Simulation summary

| compound | space group | method | net magnetization [Bohr magnetons per atom] |
|---|---|---|---|
| Mn<sub>23</sub>B<sub>3</sub>C<sub>3</sub> | R3m | r2SCAN meta-GGA | 0.14 |
| CrYCl<sub>6</sub> | C2 | r2SCAN+U+rVV10 | 0.38 |